Simulation summary

formula & case & functional & remark & in-plane IR intensity per cell (x + y) [km/mol] \\
\hline
2×1-reconstructed (100) face of silicon with one hydrogen atom chemisorbed on every dimer atom & band of the bend of SiH bonded to three Si (10 modes per cell) at the reacting site before the step Si-H* + MoCl5 → Si-MoCl4* + HCl, cell covering 1.2 square nanometres & PBEsol & not checked against measurements; rough, from few k-points & 2900 \\